Calculated properties

Lu3 O6 Sc1 (R-3); r2SCAN shifted to the HSE06 gap; refractive index extrapolated to infinite wavelength 1.94; ε∞ 3.78; real part of the complex refractive index at 589 nm 1.97; long-wavelength birefringence 0.004; Δn(589 nm) 0.004; Abbe coefficient 47
Mo1 Ni1 Np1 O6 (P-31c); r2SCAN+U shifted to the HSE06 gap; refractive index extrapolated to infinite wavelength 2.80; ε∞ 7.83; real part of the complex refractive index at 589 nm 3.06; long-wavelength birefringence 0.064; Δn(589 nm) 0.456; direct-transition absorption onset at α = 1 × 10⁴ cm⁻¹ 1.33 eV
Cl2 La1 Np1 O2 (P4mm); r2SCAN shifted to the HSE06 gap; refractive index extrapolated to infinite wavelength 2.03; ε∞ 4.13; real part of the complex refractive index at 589 nm 2.08; long-wavelength birefringence 0.067; Δn(589 nm) 0.082; Abbe coefficient 23
Ga1 K1 O6 Se2 (Pnma); r2SCAN shifted to the HSE06 gap; refractive index extrapolated to infinite wavelength 1.81; ε∞ 3.27; real part of the complex refractive index at 589 nm 1.84; long-wavelength birefringence 0.092; Δn(589 nm) 0.099; Abbe coefficient 38